{"compound": "Sr2Mg3HgBi4", "space_group": "C2/m", "method": "r2SCAN+rVV10", "enthalpy of formation [eV per atom]": -0.6}
{"compound": "ZnW2O5", "space_group": "Pbca, orthorhombic", "method": "r²SCAN", "enthalpy of formation [eV per atom]": -1.9}
{"compound": "K2NbSe3", "space_group": "P63/mcm, hexagonal", "method": "r2SCAN+rVV10", "enthalpy of formation [eV per atom]": -1.2}
{"compound": "NbWCo2", "space_group": "Fm-3m, cubic", "method": "r²SCAN", "enthalpy of formation [eV per atom]": 0.1}
{"compound": "Fe2Au5As3", "space_group": "Pmn21, orthorhombic", "method": "r2SCAN+rVV10", "enthalpy of formation [eV per atom]": 0.0}
{"compound": "VPd2Cu", "space_group": "Pmmm", "method": "r²SCAN", "enthalpy of formation [eV per atom]": -0.2}
{"compound": "RbB4CN3", "space_group": "Amm2, orthorhombic", "method": "r2SCAN+rVV10", "enthalpy of formation [eV per atom]": -1.0}
{"compound": "YCu2O4", "space_group": "C2/c, monoclinic", "method": "r2SCAN+U", "enthalpy of formation [eV per atom]": -1.9}